{"formula": "Pt2Si2Sr", "sg": "No. 139", "xc": "DFT-r2SCAN", "ΔEf [eV per atom]": -0.91}
{"formula": "DyAs (dysprosium arsenide)", "sg": "No. 225", "observed": "formation enthalpy -78.1 kcal/mol (NaCl structure)", "xc": "DFT-PBE", "ΔEf [eV per atom]": -1.54}
{"formula": "Y6Pd2Al", "sg": "Immm", "xc": "DFT-PBE", "magnetic moment [Bohr magnetons per atom]": 0.00}
{"formula": "CsFeO4Se", "sg": "No. 5", "xc": "DFT-PBE", "ΔEf [eV per atom]": -1.22}
{"formula": "KLaTi2O6", "sg": "P4/mmm", "xc": "DFT-PBE", "mean atomic volume [Å3/atom]": 12.2}
{"formula": "GaLi2Nd", "sg": "No. 225", "xc": "DFT-r2SCAN", "mean atomic volume [Å3/atom]": 19.1}
{"formula": "AsCsZn", "sg": "No. 194", "xc": "r2SCAN+rVV10, from the elastic constants", "longitudinal sound velocity vl (polycrystalline average) [km s⁻¹]": 3.68, "shear-wave speed in the polycrystal [km s⁻¹]": 2.19, "elastic Debye temperature [K]": 229}
{"formula": "MoSbTe6Ti2", "sg": "No. 164", "xc": "DFT (LDA)", "density ρ [g cm⁻³]": 7.23, "N(EF) [per eV per atom]": 0.39}